Simulation summary

| crystal | space group | system | method | result | experimental value |
|---|---|---|---|---|---|
| sodium indium chloride (NaInCl₄) | R-3m, no. 166 | P = 4.5 GPa | DFT (PBEsol) | calculated E_g (direct) 2.676 eV | - |
| α-PbO₂ | Pbcn, no. 60 | +2% (100) biaxial strain, out-of-plane dimension fixed | DFT (PBEsol) | average nearest-neighbor distance 2.173 angstrom; shortest Pb–neighbor distance in the first coordination shell 2.173 angstrom; maximum distance from Pb to its first-shell neighbors 2.252 angstrom | - |
| platinum palladium silicide (PtPd₃Si₄) | R3, no. 146 | - | MACE-MPA-0 (machine-learned potential) | formation energy per atom -0.42 eV per atom | - |
| Ge₇Si | C2/m, no. 12 | +1% (001) biaxial strain, out-of-plane dimension fixed | GFN1-xTB (tight binding) | calculated bandgap energy 0.00 eV | - |
| Li₄ZrTiSi₂O₁₀ | P4mm, no. 99 | biaxially strained by -1.2% in the (001) plane | HSE06 hybrid DFT | calculated E_g (direct) 5.558 eV | - |
| cadmium zinc selenide (Cd₅ZnSe₆) | P-3m1, no. 164 | - | DFT (PBEsol) | mass density 7.079 g/cm³; average nearest-neighbor distance 2.769 angstrom; a 3.926 angstrom; c-axis length 19.35 angstrom; mean distance d_avg of the 6 nearest atoms from the Zn site 2.682 angstrom | - |
| Fe9CoPd2 | P4/mmm | - | MACE-MPA-0 (machine-learned potential) | wavenumber of the lowest-lying optical phonon at the Brillouin zone centre (negative if imaginary) 114.1 cm-1 | - |
| rutile VO2 | P42/mnm | - | DFT (PBEsol) | mass density 4.791 g/cm³; average nearest-neighbor distance 1.903 angstrom; a 4.529 angstrom; c-axis length 2.803 angstrom; mean distance d_avg of the 6 nearest atoms from the V site 1.907 angstrom | density 4.65 g/cm³ (tetragonal, theoretical density), a = 4.54 Å (rutile, X-ray diffraction) |